{"formula": "Zr2SSeTe2", "sg": "Pm, #6", "xc": "optB88-vdW", "DOS within ~0.2 eV of EF [states/eV per atom]": 0.194}
{"formula": "ZnNbF6", "sg": "P312", "case": "+2.4% biaxial strain in the (0001) plane", "xc": "OFR2", "DOS within ~0.2 eV of EF [states/eV per atom]": 1.604, "E_strain [meV atom⁻¹]": 2.830, "average in-plane normal stress (+ tensile, − compressive) [GPa]": 1.437}
{"formula": "NiPdIn4", "sg": "P4/mmm, #123", "xc": "HSE06 hybrid DFT", "DOS within ~0.2 eV of EF [states/eV per atom]": 0.356}
{"formula": "CsCl-type RhIn", "sg": "Pm-3m", "case": "+1.6% biaxial strain in the (110) plane, other dimensions held", "xc": "HISS", "DOS within ~0.2 eV of EF [states/eV per atom]": 0.398, "average vF [10⁵ m/s]": 5.381, "E_strain [meV atom⁻¹]": 10.14, "average in-plane normal stress (+ tensile, − compressive) [GPa]": 5.888}
{"formula": "LaZrCo2Si2", "sg": "P-3m1", "case": "-3% biaxial strain in the (0001) plane", "xc": "DFT-LDA", "DOS within ~0.2 eV of EF [states/eV per atom]": 0.933}
{"formula": "ordered TiIn0.2Al0.8", "sg": "P4/mmm, #123", "xc": "r2SCAN meta-GGA", "DOS within ~0.2 eV of EF [states/eV per atom]": 0.787}
{"formula": "HfSnS2Se2", "sg": "Cm", "case": "-4.5% uniaxial strain along [001]", "xc": "r2SCAN+D3(BJ)-ATM", "DOS within ~0.2 eV of EF [states/eV per atom]": 0.058, "E_strain [meV atom⁻¹]": 15.94, "σ_uniaxial (tensile > 0) [GPa]": -4.601}
{"formula": "Pt2Mo-type MoNi2", "xc": "r2SCAN+rVV10", "DOS within ~0.2 eV of EF [states/eV per atom]": 0.668, "average vF [10⁵ m/s]": 4.032}
{"formula": "Mg4AuAl", "sg": "I422, #97", "xc": "HSE06 hybrid DFT", "DOS within ~0.2 eV of EF [states/eV per atom]": 0.366}
{"formula": "lithium monosilicide (LiSi)", "sg": "P3m1, #156", "xc": "r2SCAN+D4", "DOS within ~0.2 eV of EF [states/eV per atom]": 0.048}
{"formula": "1T-vanadium(IV) selenide", "sg": "P-3m1, #164", "case": "+1.5% shear strain between [1-100] and [11-20]", "xc": "DFT-LDA", "DOS within ~0.2 eV of EF [states/eV per atom]": 0.737, "average vF [10⁵ m/s]": 3.262, "spin polarisation of the electronic states near the Fermi level [%]": 0.89, "largest atomic spin magnetic moment [μB]": 0.155}
{"formula": "Li4ZnCuAl2", "sg": "Cmmm, #65", "xc": "N12", "DOS within ~0.2 eV of EF [states/eV per atom]": 0.291}
{"formula": "PdNiTe4", "sg": "P2/m, #10", "case": "+2.25% shear strain between [001] and [010]", "xc": "rSCAN", "DOS within ~0.2 eV of EF [states/eV per atom]": 0.461}
{"formula": "ordered Hf0.5Zr0.5B2", "sg": "P6/mmm, #191", "case": "on the lattice of HfTaB4", "xc": "HSE06 hybrid DFT", "DOS within ~0.2 eV of EF [states/eV per atom]": 0.074}
{"formula": "Y2NiN2", "sg": "I4/mmm, #139", "xc": "DFT (PBEsol)", "DOS within ~0.2 eV of EF [states/eV per atom]": 0.255, "Hill-averaged shear modulus GH [GPa]": 91.38, "Young's modulus (Voigt–Reuss–Hill average) [GPa]": 229.2, "stiffness matrix element C11 [GPa]": 288.7, "stiffness matrix element C12 [GPa]": 95.56, "stiffness matrix element C13 [GPa]": 70.68}
{"formula": "WAl", "sg": "P4/mmm, #123", "xc": "AM05", "DOS within ~0.2 eV of EF [states/eV per atom]": 0.550, "average vF [10⁵ m/s]": 7.691}